{"formula": "amorphous InGaZnO4 of low density (5.53 g/cm³)", "case": "In atom (bonded to 5 O; to 6 O without the defect; 2.29 Å from the defect) at an O vacancy (charge 0; the missing O was bonded to 3 In; nearest metals In at 1.8 Å, In at 2.3 Å, In at 2.3 Å, Ga at 3.6 Å and Zn at 3.6 Å)", "xc": "r²SCAN", "remark": "not checked against measurements; a learned potential made the glass; with the core hole its sign may differ", "In 1s XPS binding energy shift (initial-state approximation) referenced to the mean of all In sites in the defect-free film [eV]": -0.10, "defect-induced initial-state shift in the In 1s binding energy of the same atom [eV]": 0.54}